Relaxed structures from a DFT study of B on Al's site at the Al core of the 90° Shockley partial in AlAs (F-43m)

They can include metastable forms and reference structures, such as a clean host or a free molecule. Learned potentials proposed many of the starting structures, and made any amorphous part.

The defect in the dipole's cell (Al287As288B, charge +2), relaxed in r2SCAN:
576
Lattice="19.6482 -19.728 0.0167 22.0094 19.728 -0.0284 0 0 16.0645" pbc="T T T"
As 20.446 -16.856 0.013
Al 22.741 -16.021 0.018
As 15.68 -13.558 0.014
As 22.632 -13.561 0.01
Al 18.007 -12.737 0.014
As 10.989 -10.271 0.028
As 17.978 -10.272 0.01
Al 20.301 -9.454 0.005
As 20.342 -6.99 0.003
Al 29.541 -6.216 0.018
Al 8.637 -6.106 0.024
As 29.609 -3.748 0.015
As 8.571 -3.628 0.027
Al 3.833 -2.863 0.018
Al 1.141 0.419 0.014
Al 14.46 0.635 -0.004
As 35.478 2.83 0.011
As 7.605 2.884 -0.006
Al 23.522 3.718 -0.012
Al 37.804 3.707 -0.01
As 30.65 6.115 0.04
As 16.722 6.178 -0.007
As 23.633 6.175 -0.005
Al 19.035 6.99 -0.009
Al 25.967 6.994 0.004
Al 32.989 6.966 0.008
As 19.058 9.441 0.001
As 26.007 9.461 0.001
Al 14.455 10.21 0.021
Al 21.364 10.279 -0.006
Al 28.336 10.29 0.015
As 21.329 12.739 -0.008
As 28.322 12.764 0
Al 16.724 13.477 -0.005
Al 23.639 13.568 -0.009
As 23.53 16.03 -0.019
Al 18.893 16.826 -0.021
As 3.502 -0.409 0.07
Al 8.047 0.445 0.06
Al 30.635 3.633 0.099
As 14.433 12.655 0.07
Al 31.927 -3.021 0.23
As 32.484 -0.613 0.746
Al 11.039 0.644 1.67
As 34.788 -0.62 1.752
As 12.228 -3.584 1.862
As 28.85 -0.474 1.939
Al 24.365 0.429 1.931
As 10.902 3.021 1.925
Al 8.708 7.002 1.937
As 16.985 -16.844 2.016
Al 19.298 -16.016 2.022
As 19.175 -13.559 2.02
As 26.06 -13.518 1.993
Al 14.479 -12.764 2.025
Al 21.484 -12.737 2.018
As 14.474 -10.279 2.019
As 21.451 -10.278 2.011
As 28.34 -10.287 1.983
Al 16.813 -9.456 2.02
Al 30.652 -9.528 2.001
Al 9.826 -9.411 2.039
Al 23.756 -9.448 2.009
As 30.646 -7.095 2.009
As 16.856 -6.982 2.022
As 23.79 -6.991 2.005
As 9.837 -6.915 2.032
Al 19.196 -6.169 2.011
Al 26.099 -6.183 2.001
Al 12.18 -6.082 1.956
As 5.054 -3.662 2.033
As 19.33 -3.702 2.013
As 26.198 -3.721 1.996
Al 35.157 -3.053 2.017
Al 14.655 -2.882 1.968
Al 21.673 -2.866 1.998
Al 28.505 -2.933 2.013
As 15.102 -0.43 2.036
As 22.006 -0.413 1.983
Al 17.475 0.419 2
Al 39.341 0.432 1.97
As 4.229 2.869 2.009
As 17.727 2.869 1.99
As 24.685 2.877 1.987
Al 34.202 3.583 2.023
Al 20.054 3.705 1.993
Al 27.057 3.681 2
Al 6.475 3.772 1.985
Al 13.219 3.776 2.014
As 27.137 6.15 2.008
As 34.15 6.081 2.007
As 13.276 6.205 1.99
As 20.164 6.161 2
Al 15.591 6.978 2.01
Al 22.481 7 2.002
As 15.606 9.419 2.025
As 29.513 9.446 2.024
As 22.521 9.462 2.004
Al 17.905 10.247 2.011
Al 24.841 10.292 2.007
As 17.871 12.7 2.013
As 24.82 12.758 2.002
Al 20.162 13.545 2.001
Al 27.143 13.597 2.009
As 20.049 16.005 1.988
Al 22.338 16.849 1.987
As 22.02 19.305 1.984
Al 32.938 -6.313 2.119
Al 7.379 -2.792 2.067
Al 4.692 0.433 2.06
Al 29.484 6.959 2.051
As 7.117 -0.331 2.192
As 31.766 2.782 2.155
As 32.897 -3.876 2.264
Al 31.082 0.412 2.476
As 11.738 -0.426 3.754
Al 11.151 -2.832 3.948
As 38.139 -0.423 3.924
Al 27.699 0.415 3.895
Al 35.754 0.416 3.889
As 20.447 -16.856 4.029
Al 22.741 -16.023 4.038
As 15.678 -13.564 4.029
As 22.63 -13.569 4.025
Al 18.007 -12.743 4.027
Al 24.922 -12.736 4.021
As 10.989 -10.278 4.04
As 17.98 -10.279 4.023
As 24.885 -10.288 4.014
Al 20.303 -9.459 4.02
Al 27.188 -9.496 3.996
Al 13.313 -9.406 4.019
As 27.189 -7.057 4.005
As 20.344 -6.996 4.015
As 13.332 -6.909 3.999
Al 29.504 -6.341 4.016
Al 22.661 -6.167 4.012
Al 15.691 -6.128 4.021
Al 8.676 -6.035 4.047
As 29.496 -3.922 4.003
As 36.294 -3.774 4.047
As 22.786 -3.706 4.005
As 15.784 -3.649 4.024
Al 3.808 -2.873 4.033
Al 18.174 -2.866 4.011
Al 25.105 -2.88 4
As 3.485 -0.418 4.021
As 18.497 -0.413 4.05
As 25.393 -0.423 3.971
Al 1.151 0.422 4.001
Al 20.873 0.423 4.003
As 28.209 2.839 4.03
As 14.316 2.885 3.987
As 21.183 2.872 3.998
As 35.459 2.858 4.011
As 7.54 3.018 4.021
Al 16.626 3.703 4.008
Al 23.524 3.709 3.995
Al 37.802 3.701 3.992
Al 9.811 3.839 4.004
As 16.715 6.152 4.015
As 23.638 6.172 4.005
As 9.844 6.264 3.96
Al 12.151 7.018 4.004
Al 19.024 6.977 4.01
Al 25.972 6.998 4.012
Al 32.99 6.957 4.022
As 19.054 9.43 4.014
As 12.152 9.45 4.008
As 26.018 9.47 4.012
Al 14.467 10.208 4.042
Al 21.358 10.271 4.013
Al 28.35 10.311 4.025
As 21.323 12.73 4.008
As 28.356 12.799 4.014
Al 16.729 13.497 4.03
Al 23.63 13.56 4.007
As 23.513 16.019 3.997
Al 18.893 16.85 3.987
As 8.694 -3.516 4.058
Al 14.021 0.449 4.061
As 30.645 6.108 4.083
As 14.454 12.641 4.086
Al 30.622 3.626 4.15
Al 31.707 -3.047 4.266
Al 8.023 0.629 4.338
As 31.19 -0.627 4.802
Al 10.329 0.635 5.468
As 28.876 -0.622 5.774
As 34.818 -0.482 5.928
Al 39.327 0.421 5.944
As 10.975 2.962 5.938
As 16.966 -16.854 6.03
Al 19.287 -16.028 6.039
As 19.169 -13.569 6.037
As 26.057 -13.518 6.045
Al 14.512 -12.718 6.038
Al 21.481 -12.748 6.037
As 21.446 -10.288 6.029
As 28.335 -10.259 6.013
As 14.486 -10.242 6.029
Al 23.752 -9.463 6.024
Al 30.648 -9.499 6.035
Al 9.826 -9.413 6.049
Al 16.823 -9.44 6.027
As 30.646 -7.063 6.046
As 16.862 -6.973 6.017
As 23.778 -7.008 6.021
Al 19.2 -6.163 6.019
Al 26.087 -6.218 6.017
Al 12.18 -6.072 6.031
As 26.161 -3.765 6.015
As 5.011 -3.707 6.036
As 19.329 -3.701 6.009
As 12.234 -3.578 6.038
Al 28.471 -3.043 6
Al 21.671 -2.867 6.01
Al 35.135 -2.946 6.036
As 21.998 -0.415 6.005
Al 24.332 0.44 5.991
As 4.208 2.871 6.038
As 17.73 2.861 6.014
As 24.665 2.887 6.01
Al 20.052 3.696 6.009
Al 27.025 3.703 6.014
Al 13.254 3.758 6.005
As 13.289 6.196 6
As 20.165 6.155 6.016
As 27.126 6.166 6.026
As 34.197 6.161 6.029
Al 8.698 7.033 5.984
Al 15.595 6.983 6.029
Al 22.481 6.99 6.014
As 15.613 9.424 6.048
As 22.517 9.451 6.019
As 29.507 9.46 6.039
Al 17.914 10.243 6.025
Al 24.836 10.275 6.021
As 17.885 12.691 6.026
As 24.803 12.737 6.015
Al 20.168 13.556 6.015
Al 27.121 13.565 6.019
As 20.052 16.019 5.999
Al 22.343 16.859 6.005
As 22.043 19.32 5.988
As 9.837 -6.918 6.051
Al 32.948 -6.298 6.106
Al 7.317 -2.821 6.058
Al 14.641 -2.802 6.057
Al 4.48 0.412 6.089
Al 17.325 0.422 6.065
Al 34.28 3.696 6.053
Al 6.466 3.765 6.056
Al 29.471 6.98 6.066
As 32.916 -3.859 6.194
As 6.751 -0.422 6.157
As 14.919 -0.346 6.186
As 31.946 2.833 6.173
Al 32.602 0.454 6.487
As 10.229 -0.389 7.739
As 25.55 -0.417 7.936
Al 27.939 0.421 7.907
Al 35.976 0.397 7.889
Al 9.855 3.798 7.938
As 15.681 -13.557 8.046
As 22.634 -13.564 8.048
Al 18.008 -12.737 8.045
Al 24.921 -12.705 8.047
As 17.979 -10.272 8.036
As 24.899 -10.255 8.037
Al 20.302 -9.454 8.035
Al 13.318 -9.415 8.044
Al 27.205 -9.449 8.025
As 20.342 -6.99 8.028
As 27.231 -6.997 8.031
As 13.354 -6.929 8.031
Al 15.711 -6.15 8.029
Al 22.662 -6.162 8.027
Al 29.542 -6.217 8.05
As 36.288 -3.795 8.025
As 15.838 -3.689 8.017
As 22.792 -3.697 8.018
As 29.61 -3.749 8.046
Al 18.201 -2.873 8.023
Al 25.117 -2.865 8.014
Al 10.833 -2.775 7.957
As 18.541 -0.426 8.011
As 38.285 -0.433 7.982
Al 20.874 0.425 8.002
As 35.479 2.83 8.044
As 7.624 2.871 8.018
As 21.186 2.874 8.018
As 28.239 2.861 8
As 14.39 3.002 8.015
Al 23.52 3.716 8.019
Al 37.805 3.707 8.023
Al 16.676 3.758 8.025
As 9.847 6.233 7.975
As 16.751 6.197 8.033
As 23.631 6.173 8.028
Al 12.153 7.003 8.005
Al 19.05 7.005 8.028
Al 25.963 6.989 8.036
Al 32.989 6.97 8.04
As 12.156 9.435 8.016
As 19.07 9.455 8.035
As 26 9.453 8.034
Al 21.371 10.286 8.028
Al 28.328 10.278 8.049
As 21.332 12.745 8.025
As 28.304 12.746 8.034
Al 16.728 13.486 8.028
Al 23.64 13.571 8.025
As 23.526 16.031 8.015
Al 18.897 16.83 8.012
As 20.44 -16.857 8.053
Al 22.735 -16.025 8.062
As 10.989 -10.266 8.06
Al 8.611 -6.125 8.061
As 8.525 -3.664 8.072
Al 3.826 -2.859 8.057
Al 1.136 0.418 8.071
Al 7.932 0.396 8.132
Al 30.635 3.633 8.13
As 30.65 6.116 8.072
Al 14.461 10.225 8.056
As 14.436 12.668 8.103
As 3.488 -0.409 8.156
Al 31.928 -3.02 8.261
Al 13.913 0.616 8.325
As 32.485 -0.612 8.777
Al 11.591 0.654 9.498
As 34.788 -0.619 9.783
As 12.238 -3.503 9.94
As 10.953 2.995 9.935
As 26.071 -13.543 10.037
As 14.475 -10.277 10.048
As 21.451 -10.276 10.043
As 28.336 -10.272 10.027
Al 16.814 -9.457 10.046
Al 30.651 -9.52 10.038
Al 23.756 -9.446 10.042
As 30.646 -7.088 10.045
As 16.86 -6.987 10.04
As 23.789 -6.989 10.036
Al 19.198 -6.17 10.037
Al 26.098 -6.181 10.034
Al 12.181 -6.022 10.013
As 19.335 -3.705 10.031
As 26.196 -3.719 10.026
Al 21.676 -2.863 10.024
Al 28.505 -2.933 10.044
Al 14.693 -2.831 10.013
As 28.848 -0.473 9.968
As 22.025 -0.412 9.992
Al 24.376 0.43 9.952
Al 39.34 0.433 10.012
As 4.24 2.862 10.047
As 17.761 2.865 10.027
As 24.69 2.88 10.017
Al 6.5 3.734 10.011
Al 20.068 3.708 10.031
Al 27.06 3.684 10.031
Al 13.223 3.829 9.979
As 34.149 6.082 10.038
As 20.175 6.164 10.036
As 27.14 6.152 10.04
As 13.297 6.253 10.027
Al 8.705 7.02 9.986
Al 15.607 7.001 10.035
Al 22.487 7.004 10.037
As 22.525 9.465 10.038
Al 17.914 10.259 10.043
Al 24.844 10.295 10.041
As 17.876 12.71 10.047
As 24.822 12.762 10.036
Al 20.167 13.551 10.035
Al 27.143 13.602 10.043
As 20.051 16.009 10.023
Al 22.34 16.851 10.023
As 22.017 19.306 10.038
As 16.984 -16.844 10.052
Al 19.297 -16.015 10.059
As 19.175 -13.558 10.052
Al 14.478 -12.763 10.055
Al 21.484 -12.736 10.051
Al 9.831 -9.401 10.071
As 9.847 -6.902 10.063
As 5.055 -3.657 10.068
Al 35.158 -3.051 10.05
Al 7.375 -2.763 10.114
As 15.227 -0.435 10.1
Al 4.731 0.428 10.142
Al 17.514 0.41 10.057
Al 34.201 3.584 10.055
Al 29.487 6.963 10.084
As 15.617 9.439 10.059
As 29.517 9.45 10.057
Al 32.938 -6.308 10.154
As 31.765 2.783 10.186
As 32.897 -3.872 10.298
As 7.158 -0.305 10.344
Al 31.08 0.412 10.507
As 11.591 -0.219 11.943
Al 27.7 0.417 11.926
Al 35.748 0.416 11.922
Al 9.846 3.829 11.948
Al 24.923 -12.738 12.047
As 24.884 -10.288 12.046
Al 20.302 -9.458 12.05
Al 27.184 -9.488 12.036
Al 13.314 -9.406 12.048
As 27.186 -7.051 12.042
As 20.344 -6.995 12.044
As 13.34 -6.909 12.027
Al 15.706 -6.15 12.048
Al 22.66 -6.163 12.041
As 29.493 -3.92 12.036
As 15.82 -3.684 12.041
As 22.787 -3.702 12.034
Al 18.202 -2.876 12.04
Al 25.106 -2.876 12.031
Al 11.144 -2.682 12.006
As 25.394 -0.419 12.001
As 38.13 -0.424 11.958
Al 1.163 0.425 12.05
Al 13.991 0.438 12.011
Al 20.948 0.423 12.034
As 14.321 2.878 11.961
As 21.204 2.877 12.035
As 35.456 2.858 12.043
Al 16.625 3.699 12.016
Al 23.538 3.715 12.03
Al 37.8 3.7 12.024
As 16.717 6.149 12.041
As 23.646 6.178 12.04
As 9.857 6.256 11.995
Al 12.154 7.027 12.03
Al 19.025 6.978 12.04
Al 25.978 7.004 12.045
As 19.056 9.431 12.046
As 12.152 9.457 12.047
As 26.024 9.476 12.045
Al 21.36 10.273 12.046
As 21.325 12.733 12.042
As 28.366 12.808 12.046
Al 23.633 13.563 12.041
As 23.518 16.022 12.032
Al 18.891 16.85 12.021
As 20.455 -16.853 12.065
Al 22.752 -16.022 12.066
As 15.678 -13.566 12.058
As 22.63 -13.567 12.058
Al 18.005 -12.742 12.058
As 10.991 -10.276 12.072
As 17.98 -10.279 12.052
Al 29.502 -6.339 12.052
Al 8.69 -6.024 12.074
As 36.293 -3.774 12.081
As 8.715 -3.509 12.085
Al 3.815 -2.87 12.066
As 3.502 -0.415 12.086
As 18.616 -0.433 12.057
As 28.21 2.84 12.062
As 7.591 2.98 12.051
As 30.647 6.11 12.116
Al 32.99 6.958 12.054
Al 14.467 10.21 12.074
Al 28.355 10.319 12.056
As 14.453 12.643 12.121
Al 16.728 13.497 12.064
Al 30.622 3.627 12.183
Al 31.705 -3.045 12.3
Al 8.313 0.666 12.499
As 31.188 -0.626 12.834
B 10.37 0.763 13.363
As 28.874 -0.62 13.808
As 10.898 2.761 13.873
Al 13.171 3.67 13.932
As 28.337 -10.265 14.048
As 26.158 -3.76 14.049
As 19.344 -3.708 14.046
As 12.259 -3.575 14.036
Al 28.468 -3.04 14.034
Al 21.684 -2.867 14.047
As 34.813 -0.484 13.96
As 15.092 -0.427 14.029
Al 17.476 0.418 14.036
Al 24.352 0.442 14.033
Al 39.319 0.421 13.975
As 17.731 2.867 14.035
As 24.673 2.889 14.047
Al 20.061 3.702 14.039
Al 27.03 3.707 14.049
As 13.255 6.126 14.02
As 20.167 6.159 14.047
Al 15.565 6.947 14.043
Al 8.704 7.026 14.006
Al 22.485 6.994 14.047
As 24.813 12.745 14.048
Al 20.163 13.549 14.047
Al 27.134 13.574 14.049
As 20.05 16.013 14.032
Al 22.341 16.856 14.036
As 22.03 19.316 14.016
As 16.966 -16.853 14.062
Al 19.287 -16.026 14.069
As 19.166 -13.567 14.069
As 26.062 -13.518 14.07
Al 14.513 -12.725 14.067
Al 21.477 -12.744 14.066
As 14.49 -10.251 14.054
As 21.443 -10.285 14.061
Al 23.748 -9.458 14.052
Al 30.648 -9.501 14.072
Al 9.831 -9.41 14.081
Al 16.827 -9.449 14.06
As 30.644 -7.065 14.082
As 16.871 -6.984 14.051
As 23.774 -7.003 14.052
As 9.848 -6.913 14.079
Al 32.947 -6.3 14.14
Al 19.207 -6.17 14.053
Al 26.084 -6.212 14.052
Al 12.191 -6.074 14.053
As 5.03 -3.695 14.068
Al 14.679 -2.88 14.068
Al 35.132 -2.948 14.069
Al 7.348 -2.831 14.074
As 22.027 -0.417 14.055
Al 4.573 0.43 14.11
As 4.235 2.879 14.064
Al 34.278 3.695 14.086
Al 6.495 3.768 14.06
As 27.13 6.17 14.06
As 34.197 6.16 14.061
Al 29.474 6.984 14.1
As 15.598 9.395 14.078
As 22.521 9.455 14.052
As 29.511 9.465 14.071
Al 17.901 10.226 14.055
Al 24.841 10.282 14.053
As 17.879 12.678 14.059
As 32.914 -3.861 14.228
As 6.889 -0.412 14.176
As 31.944 2.833 14.206
Al 32.599 0.454 14.521
As 10.487 -0.259 15.531
Al 10.888 -2.741 15.94
Al 27.94 0.421 15.944
Al 35.971 0.396 15.92
Al 9.847 3.739 15.895
As 13.364 -6.955 16.044
As 25.553 -0.417 15.983
As 38.278 -0.437 16.011
Al 20.892 0.424 16.045
As 28.24 2.861 16.035
As 14.3 3.008 16.018
Al 16.658 3.743 16.042
As 9.853 6.181 15.986
Al 12.148 6.972 16.024
As 12.154 9.408 16.046
Al 24.915 -12.696 16.064
As 24.896 -10.248 16.062
Al 13.323 -9.435 16.068
Al 27.204 -9.449 16.054
As 27.23 -6.997 16.062
Al 15.719 -6.17 16.063
Al 22.662 -6.163 16.063
As 36.285 -3.802 16.056
As 15.853 -3.704 16.058
As 22.793 -3.697 16.059
Al 18.218 -2.884 16.057
Al 25.118 -2.864 16.051
As 18.556 -0.432 16.054
As 21.184 2.874 16.051
